Calculated properties

1. 2H-AlN, $\mathrm{Ti_{Al}}$–$\mathrm{Si_{Al}}$ center, charge -1, spin 3/2, about C1 symmetry, nucleus: Al with 4 N at 1.80 to 1.90 Å, 3.19 Å from the atom with the most spin: HSE06 quadrupole coupling constant C$_{Q}$(²⁷Al) -5.82 MHz, EFG asymmetry parameter η 0.40, spin-up minus spin-down electron count in the atom's Voronoi cell 0.017 electrons, N$_{s}$↑ − N$_{s}$↓ in the atom's PAW sphere 0.005 electrons, p-projected spin magnetization within the atom's PAW sphere 0.005 electrons, d-projected spin magnetization within the atom's PAW sphere 0.002 electrons
2. sandwich of non-crystalline SiO$_{2}$ between ruthenium (0001) slabs enriched in oxygen by 1.1 atoms per nm², O atom (bonded to 1 Nb at 1.80 Å and 1 Ru at 2.05 Å with an angle of 98°; bonded to the added Nb; 2.1 Å into the amorphous SiO2 from the electrode's outer plane) at Nb on Si's site (2.5 Å into the amorphous SiO2 from the electrode's outer plane) in a stack: r2SCAN ΔSCF (remark: atoms' shifts narrowly missed their lab check; one small model of the interface; the oxide's binding energies are probably too high) O 1s XPS peak position in binding energy (E$_{F}$ = 0, calibrated to one measured peak) 530.02 eV
3. elementary step Hf(N(CH$_{3}$)$_{2}$)(NH$_{2}$)* ⟶ Hf(NH$_{2}$)* + N(CH$_{3}$)$_{2}$* on Hf/N-terminated HfN(100): harmonic transition-state theory on RPBE//rev-vdW-DF2 log₁₀ of the forward rate constant k$_{f}$ (s⁻¹) at 200 °C -4.3, log₁₀ of the forward rate constant k$_{f}$ (s⁻¹) at 300 °C -1.3, log₁₀ of the forward rate constant k$_{f}$ (s⁻¹) at 400 °C 0.8, log10 of the reverse reaction rate per site in s⁻¹ at unit coverages and 300 °C 5.7
4. aqueous-phase reaction of F⁻ with the hafnium silicate model cluster SiF$_{3}$–OHf(OH)$_{3}$ that breaks the Si–O bond, 3 additional explicit water molecules, 1 M etchant, associative pathway, not the lowest path found: r2SCAN-D4/SMD//B3LYP-D4 (remark: this method missed its lab check; the metal has fewer neighbors than in many solids, so may react far more easily than its film; the metal may hold too few waters; forms with a further bridge, which can be much lower, were left out) Gibbs free energy barrier at 25 °C (largest rise from the reactants or any preceding minimum) 43.0 kJ/mol